Calculated properties

DFT (PBEsol) predicts that neutral Ge$_{i}$ in Ba$_{2}$Ag$_{4}$Sn$_{3}$Ge [P-4m2] (30 atoms per supercell, pure elements as reference) has a defect formation enthalpy ΔH$_{f}$ of 1.27 eV.